We ran HSE06 on Li on Zn's site next to N on O's site in InGaZnO4 (P2/m) (Ga and Zn ordered in rows, charge +1, spin 1/2, on the O site with 2 Ga and 2 Zn at a mean 2.03 Å, about C1 symmetry) (remark: this charge is never the stable one) and found that its net spin on all the Ga atoms is 0.01 electrons, its net spin on all the In atoms is 0.00 electrons, its net spin on all the Li atoms is 0.00 electrons, its net spin on all the N atoms is 0.52 electrons, its net spin on all the O atoms is 0.43 electrons and its net spin on all the Zn atoms is 0.04 electrons.